Calculated properties

r2SCAN+rVV10 predicts that nickel iron selenide (NiFeSe2) (space group No. 115) has a Ni 3d projected DOS at the Fermi level (states/eV per Ni atom) of 1.30, a Fe 3d projected DOS at the Fermi level (states/eV per Fe atom) of 0.46 and a Se 4p projected DOS at the Fermi level (states/eV per Se atom) of 0.47.
r2SCAN+rVV10 predicts that manganese aluminum telluride (MnAl2Te4) (space group No. 111) has a minimum aluminum–tellurium bond distance d_min of 2.64 Å and a minimum manganese–tellurium bond distance d_min of 2.72 Å.
r2SCAN gives the Sc-Au-Ga compound Sc5Au2Ga2 (space group No. 64) an electric field gradient (EFG) V_zz at gallium nuclei of -3.16 ×10²¹ V/m², a Ga quadrupolar asymmetry parameter η_Q of 0.92, a Ga NQCC (absolute value) of 13.1 MHz and a highest ν_NQR(Ga) of 7.41 MHz.
r2SCAN predicts that SrNi3Zn9 (space group C2/m) has a plasma frequency of 4.45 eV, an RMS Fermi velocity of 5.36 ×10⁵ m/s, a ρ_0λ product of 14.4 ×10⁻¹⁶ Ω m², a lowest plasma frequency ω_p of 4.07 eV, a largest intraband plasma frequency of 5.04 eV and a figure of merit ρλ along the optimal transport axis of 11.9 ×10⁻¹⁶ Ω m².
r2SCAN+rVV10 shifted to the HSE06 gap predicts that Pr(NO3)3·6H2O (space group No. 2) has a RI at 589 nm (vibration direction 36° from b) of 1.54, a n at 589 nm along the indicatrix axis 7° from the crystallographic c axis of 1.57 and a n (λ = 589 nm, E at 54° to a) of 1.66.
r2SCAN gives yttrium rhodium antimonide (Y2RhSb) (space group No. 38) a mean interband ε″ (800–2500 nm) of 30.
r2SCAN predicts that the Mo-Ni compound Mo2Ni (space group No. 139) has a lightness in the CIE L*a*b* color space of 83, an a* coordinate in CIELAB color space of 1, a CIELAB b* of 1 and a CIELAB chroma C* of 2.
r2SCAN predicts that calcium manganese nitride (Ca3Mn2N4) (space group No. 52) has a theoretical direct gap E_g^dir of 0.49 eV.
r2SCAN predicts that calcium indium rhodium oxide (Ca2InRh3O8) (space group No. 160) has an effective mass of electrons in the (001) plane of 0.75 m_0 and a m_e* along c of 0.82 m_0.
r2SCAN+rVV10 shifted to the HSE06 gap predicts that Na2Mg2(C2O4)3·2H2O (space group No. 14) has a direct optical absorption onset E_onset at 1 μm⁻¹ of 5.63 eV, a theoretical absorption threshold measured from the band-gap energy of 0.13 eV, a direct optical absorption onset E_onset at 10 μm⁻¹ of 6.66 eV, a direct optical absorption coefficient α at λ = 589 nm of 0.00 per μm and an ideal solar conversion efficiency of a 0.5 micron thick PV cell without phonon-assisted absorption of 0.0 %.
r2SCAN gives SrZnGa (space group P-6m2) a bulk modulus B of 39 GPa.
r2SCAN gives the Ba-In-Ga compound Ba2In5Ga3 (space group No. 115) a reflectance dip wavelength of 620 nm and a R_min at the reflectivity dip of 58 %.